- the gas-phase ion-pair formation e⁻ + GeCl(NH2)2 → Ge(NH2)2⁺ + Cl⁻ + e⁻: CCSD(T)//ωB97X-D3(BJ) (remark: not checked against measurements) thermochemical threshold E_th(0 K) 7.17 eV
- gas-phase dissociative electron attachment e⁻ + SiBr(NMe2)3 → SiBr(NMe2)2 + NMe2⁻: B2GP-PLYP-D3(BJ)//ωB97X-D3(BJ) (remark: not checked against measurements) thermochemical threshold E_th(0 K) 3.68 eV
- gas-phase reaction e + SiH(CF3) → Si(CF3) + H⁺ + 2e: CCSD(T)//ωB97X-D3(BJ) (remark: not checked against measurements) thermochemical threshold E_th(0 K) 16.87 eV
- loss of neutral SiH on electron ionization of gaseous SiH(OSiH3) to leave a rearranged SiH3O⁺ cation and 2 free electrons: B2GP-PLYP-D3(BJ)//ωB97X-D3(BJ) (remark: not checked against measurements) thermochemical threshold E_th(0 K) 11.43 eV
- the gas-phase dissociative electron attachment e⁻ + Fe(CO)3(N2) → Fe(CO)2(N2)⁻ + CO: B2GP-PLYP-D3(BJ)//ωB97X-D3(BJ) (remark: not checked against measurements; the double hybrid and the other functionals disagree; spin-contaminated; an electronic state is unsure) thermochemical threshold E_th(0 K) 1.17 eV
- the gas-phase ion-pair formation e⁻ + AlFI2 → AlI2⁺ + F⁻ + e⁻: r2SCAN-D4//ωB97X-D3(BJ) (remark: not checked against measurements) thermochemical threshold E_th(0 K) 10.32 eV
- gas-phase dissociative ionization e⁻ + α-terpinene → C9H13⁺ (SMILES C[CH]C1=CC=C(C)CC1) + CH3 + 2 e⁻, parent molecule: 1-isopropyl-4-methyl-1,3-cyclohexadiene: B2GP-PLYP-D3(BJ)//ωB97X-D3(BJ) (remark: this method's mean absolute error is over its lab check's limit) thermochemical threshold E_th(0 K) 8.93 eV
- gas-phase reaction e + VOBr3 → VOBr2 + Br⁺ + 2e: B2GP-PLYP-D3(BJ)//ωB97X-D3(BJ) (remark: not checked against measurements) thermochemical threshold E_th(0 K) 15.05 eV
- gas-phase dissociative electron attachment e⁻ + GeMe3(NH2) → GeMe3 + NH2⁻: PBE0-D3(BJ)//ωB97X-D3(BJ) (remark: not checked against measurements) thermochemical threshold E_th(0 K) 3.12 eV
- gas-phase dissociative ionization e⁻ + isoprene → CH3C(CH2)CHCH⁺ (rearranged) + H + 2 e⁻, parent molecule: 2-methyl-1,3-butadiene: CCSD(T)//ωB97X-D3(BJ) thermochemical threshold E_th(0 K) 11.67 eV
- gas-phase reaction e + MoO2Br → MoO2 + Br⁺ + 2e: B2GP-PLYP-D3(BJ)//ωB97X-D3(BJ) (remark: not checked against measurements) thermochemical threshold E_th(0 K) 15.73 eV
- the gas-phase dissociative electron attachment e⁻ + IrBr(CO)3 → IrBr(CO)2⁻ + CO: r2SCAN-D4//ωB97X-D3(BJ) (remark: not checked against measurements) thermochemical threshold E_th(0 K) -0.60 eV
- the gas-phase dissociative ionization e⁻ + SiMe3(SH) → SiMe2(SH)⁺ + CH3 + 2 e⁻: ωB97M-V//ωB97X-D3(BJ) (remark: not checked against measurements) thermochemical threshold E_th(0 K) 10.10 eV
- gas-phase dissociative electron attachment e⁻ + GaMe2(OAc) → GaMe2⁻ + OAc: ωB97M-V//ωB97X-D3(BJ) (remark: not checked against measurements) thermochemical threshold E_th(0 K) 4.09 eV
- gas-phase ion-pair formation e⁻ + HfCl2(NMe2)2 → HfCl(NMe2)2⁺ + Cl⁻ + e⁻: r2SCAN-D4//ωB97X-D3(BJ) (remark: not checked against measurements) thermochemical threshold E_th(0 K) 7.88 eV
- electron-impact dissociative attachment of WF3(NH2) gas forming WF2(NH2) and F⁻: CCSD(T)//ωB97X-D3(BJ) (remark: not checked against measurements; a ground state's spin is unsure) thermochemical threshold E_th(0 K) 1.89 eV